Simulation summary

Formula  Symmetry  System  Functional  Remark  Result
CrSe4Sn  C2/m  -  r²SCAN+rVV10  -  exfoliation energy normalised by in-plane area 20.8 meV/Å^2; exfoliation energy E_exf 83 meV per atom; exfoliation energy from a more stable stacking 21.8 meV/Å^2; density of states D(EF) of the free-standing layer 0.42 per eV per atom; monolayer work function 6.23 eV
IrPt3Si4 (100) surface  Pm  Si-terminated, with IrPt, Si and Si beneath and, on the other side, Si-terminated, with 2 Pt beneath  r2SCAN meta-GGA  -  surface energy averaged over both terminations 2.03 J/m2; average of the principal surface stresses (mean of both faces, tension positive) 2.3 N/m
AlB2-type B2Ta  P6/mmm  dilute O_B defect  r2SCAN meta-GGA  with a chemical potential of -0.46 eV for the replaced atom  ΔH_sol (elemental solute reference) 1.93 eV
BaN2Zr  P4/nmm  Ba_Zr defect  r²SCAN with HSE06 band edges  -  FWHM at 300 K of the luminescence from hole capture by a centre of charge -2 0.40 eV
tungstenite (S2W)  P63/mmc  O_S-Mo_W  HSE06 hybrid DFT  -  association energy for Mo_W⁰ + O_S⁰ -> (Mo_W-O_S)⁰ (> 0 is attractive) -0.05 eV
Zr5CuBi3  P63/mcm  (11-20) surface, ending in Bi over Zr, 2 Bi, 2 Zr and Zr4Cu2  r2SCAN meta-GGA  -  isotropic surface stress f (tensile positive) 1.7 N/m
Sc7Ga3N2  Cmmm  -  r2SCAN meta-GGA  -  cell volume per atom 17.2 Å³/atom
B6Co23 (100) surface  Fm-3m  terminated by a half layer of Co, with B beneath  r2SCAN meta-GGA  -  change in distance of the outermost Co atoms from the slab midplane on relaxation -0.41 Å
Ag2BeGeSe4  I-4  electron trapped by its own lattice distortion  r2SCAN meta-GGA  no self-trapped carrier was found  polaron stabilization energy 0.00 eV
ordered Hg0.5Cd0.5Te0.5Se0.5  R3m  V_Se defect  HSE06 hybrid DFT  further charges may be stable  (2+/0) thermodynamic transition level above the valence band edge 0.30 eV; (2+/0) thermodynamic transition level below the conduction band edge 0.11 eV
AlMoO4  Cmmm  (311) surface, ending in O over O and AlMo  r²SCAN+U  -  change in distance of the outermost O atoms from the slab midplane on relaxation -0.08 Å
half-Heusler RhSbTi (110) surface  F-43m  RhSbTi-terminated, with RhSbTi beneath  r2SCAN meta-GGA  -  E − E_VBM of occupied surface states 0.11 eV; bulk CBM minus lowest unoccupied surface-state energy 0.53 eV; isotropic surface stress f (tensile positive) 1.8 N/m
tetragonal rutile O2Sn  -  C_Sn defect  r²SCAN with HSE06 band edges  further charges may be stable  ZPL of the conduction-band-to-defect transition (initial charge state +1) 1.56 eV; Franck–Condon relaxation energy on electron trapping by the +1 charge state 0.69 eV; mean energy of the phonons coupled to electron capture by a center of charge +1 63 meV; S (Huang–Rhys, lower bound) for e⁻ capture at q = +1 11.1; classical energy barrier to non-radiative electron capture by the defect in charge state +1 0.27 eV; vertical emission energy for radiative electron capture by the +1 state 0.87 eV
Bi3InSn2Se8  C2/m  Zr on In's site, in the growth that favours it most  r²SCAN+rVV10 with HSE06 band edges  -  defect formation enthalpy with the Fermi energy at midgap 0.00 eV
ZnMoF5  C2/c  (001) surface, ending in half a plane of ZnF over F, from the bulk band edges  r²SCAN+U  -  ionisation energy 8.48 eV
brookite O2Ti  -  O vacancy migration, ion charge: -2, path: the easiest  HSE06 on a learned potential's paths  -  migration energy barrier 1.36 eV
BS2Se3Y6 (131) surface  C2/m  Y-terminated, with Y4BSe3S2 beneath  r2SCAN meta-GGA  -  isotropic surface stress f (tensile positive) 1.4 N/m
monoclinic HfO2  -  diffusion of the Ti_Hf-V_Hf complex, net charge -4  RPA+ on r²SCAN's orbitals  this method missed its lab check  migration energy Em parallel to [0 0 1] 2.43 eV
α-quartz O2Si  -  Cu_i-Al_Si  HSE06 hybrid DFT  the host may rearrange around Al_Si–Cu_i(-2); shallow levels aren't counted  min. stable charge state -2 e
hexagonal La2O3  -  H_i-N_O  HSE06 hybrid DFT  the host may rearrange around N_O–H_i(+2)  total magnetisation (charge state +2) 0 Bohr magnetons
Br6FePt  C2/c  -  r²SCAN+U+rVV10  -  calculated minimum direct band gap 1.47 eV; calculated Eg^SOC 1.47 eV
CeNbO4 (11-1) surface  C2/c  O-terminated, with Nb beneath, from the bulk band edges  HSE06 hybrid DFT  -  EA 4.03 eV
AgAuF4  C2/c  -  HSE06 hybrid DFT  -  calculated band gap of the monolayer 3.09 eV
Sr2RhTaO6  I4/m  interstitial H  r²SCAN with HSE06 band edges  -  unpaired electron count at charge +1 0.00; unpaired electron count at charge 0 1; unpaired electron count at charge -1 0.00